Calculated properties

Crystal & Space group & Case & Theory & Result \\
\hline
MgZnSiO4 & Imma & +2.4% uniaxial strain along [010], other dimensions held & rigid-ion Morse (force field) & E$_{strain}$ 5.264 meV per atom; uniaxial normal stress (compression negative) 7.143 GPa \\
ordered Sn$_{0.5}$Ge$_{0.5}$Bi$_2$Te$_4$ & - & two-dimensional crystal, +2.4% biaxial strain in its plane & DFT (PBE) & E$_{strain}$ 7.987 meV per atom; avg. in-plane σ$_{2D}$ (tension > 0) 2.083 N/m \\
ScGe2TaO8 & I-4 & - & MACE-MPA-0 (machine-learned potential) & K$_0$ 201 GPa \\
Sn$_2$CuAgNi$_4$ & Pm & - & PW91 & DOS within ~0.2 eV of E$_F$ 0.588 states/eV per atom \\